With r2SCAN, we obtain for a neutral S-on-Pt antisite in a sheet of Hf2Pt2S3Se5 (36-atom cell) (remark: doubtful) an ionization energy of 5.9 eV.
Calculations on the (11-20) surface of BaGeAs [P-6m2] (13.7 Å film) with HSE06 (remark: doubtful: it includes the strain energy of another functional's geometry) yield a surface formation energy of 0.1 J m-2.